DFT results

The (010) surface of HfTi3N2 in Amm2 (3.5 Å film) was studied in PET-MAD-S 1.6 (machine-learned potential), where its surface energy σ equals 2.37 J m⁻².

The (010) facet of RhCo2 in Immm, orthorhombic (3.6 Å thick layer) was studied in MACE-MPA-0 (machine-learned potential), where its surface energy σ equals 2.28 J m⁻².